DFT results

- orthorhombic Mn2CaO4 in Pnma, #62: r²SCAN+U ρ 4.67 g/cm³, E_hull (compound itself excluded from the hull) 46 meV/atom; vs experimental value: Mn2CaO4 (marokite, Pbcm): density 4.64 g/cm³ (measured specific gravity)